Computed values

Task: estimate the PBEsol on HSE06 geometries result for the chlorine–vacancy complex (Cl$_{\mathrm{O}}$–V$_{\mathrm{Al}}$) in alpha-Al$_2$O$_3$ (R-3c, No. 167) (charge +1, spin 1/2, about C1 symmetry, nucleus: Al with 6 O at 1.82 to 2.01 Å, 1.88 Å from the atom with the most spin) (remark: the ground state is unsure).
Answer: ²⁷Al C$_Q$ -2.33 MHz and site spin magnetisation (Voronoi-cell integration) 0.000 electrons

Q: What does PBEsol on HSE06 geometries give for silicon replacing nitrogen in wurtzite AlN (P6$_3$mc, No. 186) (charge 0, spin 1/2, about C1 symmetry, nucleus: Al with 3 N at 1.88 to 1.89 Å and 1 Si at 2.25 Å, 2.25 Å from the atom with the most spin)?
A: The ²⁷Al C$_Q$ is 1.99 MHz and the site spin magnetisation (Voronoi-cell integration) is 0.005 electrons.